Calculated properties

zinc-blende GaAs [F-43m], interstitial Fe, neutral, 2 unpaired electrons
functional: r²SCAN
Fe self-force constant (same in all directions): 3.1 eV/Å²

180° domain boundary on (31-40) in wurtzite GaN, IDB*-type boundary kinked every 3½ cells, advancing by displacement of its kinks, biaxially strained by +4% in the plane normal to the polar axis
functional: r2SCAN+rVV10
Ga mean bond length (domain interior): 1.985 Å
⟨d(Ga)⟩ at the DW: 1.982 Å
avg. Ga bond length, DW migration TS: 1.987 Å

[CeCl(H2O)7]2+ (solvent: water), dodecahedral, doublet
functional: ωB97M-V/SMD//B3LYP-D4 with no outer waters
Ce–Cl Wiberg BO: 0.62
minimum Ce–water Wiberg bond order: 0.29
max. WBI(Ce–OH2): 0.32

bond-breaking attack by aqueous F⁻ on the Si–O bond of the Sn-silicate model cluster Si(OH)3–OSn(OH)3, 3 additional explicit water molecules, 1 M etchant, associative mechanism
functional: ωB97M-V/C-PCM//B3LYP-D4
remark: this method missed its lab check; includes the metal's uptake of water; the metal may hold too few waters; forms with a further bridge, which can be much lower, were left out
ΔGPC relative to isolated reactants (T = 25 °C): -62.7 kJ/mol